DFT results

tetragonal Hf2Ag in I4/mmm by DFT-PBE (remark: doubtful: it includes the strain energy of another functional's geometry) -> formation energy -0.11 eV per atom
monoclinic Ge4InBi3Te10 in Pm by DFT-r2SCAN (remark: doubtful) -> formation energy -0.13 eV per atom
orthorhombic LaBi2 in Cmmm by MS2 (remark: doubtful: it includes the strain energy of another functional's geometry) -> formation energy -0.81 eV per atom
orthorhombic PbTe in Cmcm by rSCAN (remark: doubtful: it includes the strain energy of another functional's geometry) -> formation energy -0.44 eV per atom; vs experiment: PbTe (Fm-3m): formation enthalpy = -70.7 kJ/mol (298 K)
hexagonal BiTaTe4 in P-6m2 by DFT (LDA) (remark: doubtful: it includes the strain energy of another functional's geometry) -> formation energy -0.10 eV per atom
orthorhombic AlB7N8 in Cmm2 by PET-MAD-S 1.6+D3(BJ) (machine-learned potential) -> formation energy -1.24 eV per atom
orthorhombic Sn3GeO8 in Pmm2 by DFT-PBEsol -> formation energy -1.74 eV per atom
orthorhombic GaAlN2 in Pmn2_1 by DFT-PBE (remark: doubtful: it includes the strain energy of another functional's geometry) -> formation energy -0.93 eV per atom
CaPb2Zr3O9 in P4mm by optB88-vdW (remark: doubtful: it includes the strain energy of another functional's geometry) -> formation energy -3.13 eV per atom
Al3BN4 in P-43m by DFT-PBE -> formation energy -1.13 eV per atom
tetragonal CaMoO2S in P4/mmm by DFT-PBEsol -> formation energy -1.91 eV per atom
FeV2O3F6 in C2 by PBE+U -> formation energy -2.58 eV per atom
tetragonal Ag3CuNi2Sn2 in P-4m2 by DFT (LDA) (remark: doubtful: it includes the strain energy of another functional's geometry) -> formation energy 0.11 eV per atom
rhombohedral ScInGa2O6 in R3 by SevenNet-l3i5 (machine-learned potential) -> formation energy -2.16 eV per atom
cubic PdSe2 in Pa-3 by optB88-vdW (remark: doubtful: it includes the strain energy of another functional's geometry) -> formation energy -0.24 eV per atom
hexagonal TiGe in P6_3/mmc, started as P63/mmc by DFT-r2SCAN -> formation energy -0.23 eV per atom
tetragonal CsKSn2Cl6 in P4/mmm by DFT-PBE (remark: doubtful: it includes the strain energy of another functional's geometry) -> formation energy -1.44 eV per atom
Sc2Ge2O5 in P-3m1 by DFT (LDA) -> formation energy -2.41 eV per atom
Ta2O5 in I4/mmm by DFT-PBEsol -> formation energy -2.73 eV per atom; vs experiment: Ta2O5 (phase not stated): formation enthalpy = -2100 kJ/mol, or -3.1 eV/atom (298 K)
rhombohedral Sn7MgO8 in R3m by rSCAN (remark: doubtful: it includes the strain energy of another functional's geometry) -> formation energy -1.40 eV per atom
cubic MgPtAgGa in F-43m by optB88-vdW -> formation energy -0.29 eV per atom
trigonal Pb2Si3C3Sn2 in P3m1 by rSCAN (remark: doubtful: it includes the strain energy of another functional's geometry) -> formation energy 0.38 eV per atom
trigonal NbMo2S3Se3 in P3m1 by LAK (remark: doubtful: it includes the strain energy of another functional's geometry) -> formation energy -0.83 eV per atom
rhombohedral Ge2BiGaTe5 in R3m by DFT (LDA) -> formation energy -0.15 eV per atom
trigonal Al8Se5S3 in P3m1 by RPBE+D3 (remark: doubtful: it includes the strain energy of another functional's geometry) -> formation energy -0.79 eV per atom
rhombohedral Au2N3I in R-3m by SevenNet-l3i5 (machine-learned potential) (remark: doubtful: it relaxed to a cell whose proportions differ from the given one's by over 8%) -> formation energy 1.24 eV per atom
HfZrN2 in P-3m1 by MACE-MPA-0 (machine-learned potential) -> formation energy -1.45 eV per atom
monoclinic TiZr2TaSe8 in C2/m by PBE+D3(BJ) -> formation energy -1.13 eV per atom
In4P3As in Amm2 by DFT (LDA) -> formation energy -0.21 eV per atom
HfZr2NbO8 in Pmm2 by DFT-PBE -> formation energy -3.17 eV per atom
monoclinic Li2Fe2TeO6 in C2/m by PBE+U -> formation energy -1.79 eV per atom
hexagonal BaCuP in P6_3/mmc by PET-OMAD-S (machine-learned potential) -> formation energy -0.76 eV per atom